Calculated properties

DFT-HSE06 predicts that Nb2Cs5S4Br9 in Immm has a computed band-gap energy of 2.8 eV.